Simulation summary

crystal & case & functional & remark & O 1s core-level binding energy (CLBE, from the surface's pre-adsorption vacuum level, aligned to one measured peak) [eV] & O 1s CLS relative to the substrate component [eV] \\
\hline
fluorine-terminated m-HfO$_2$(001) with a bridging F density of 7.6 nm⁻² & surface O atom (bonded to 2 Hf, and to Hf of the adsorbate; 0.2 Å below the adsorbate-free surface's top heavy atom) beside intact adsorbed Hf(NMe2)4, θ = 0.95 nm⁻² & PBEsol ΔSCF on r2SCAN+rVV10 geometries & its lab check passed, but had no case like this; one of several forms of this termination; the surface is metastable, as it has a lower form & 536.26 & -0.26 \\
α-cristobalite SiO2(101) with 4.9 single silanols per nm² & O atom (in C4H12NO3Si; bonded to H and O; donating an H bond to O) of the adsorbed product of the step O-SiH2(NEt2)* + O3 → O-SiH(NEt2)(OOOH)* (earlier: SiH2(NEt2)2 binds at O-H and loses NEt2 as HNEt2), coverage 0.61 per nm² & HSE06 ΔSCF on r2SCAN+rVV10 geometries & its lab check passed, but had no case like this; the product may have lower forms; less sure, as electrons probably drifted into a level that the hole pulls down & 539.95 & 1.99 \\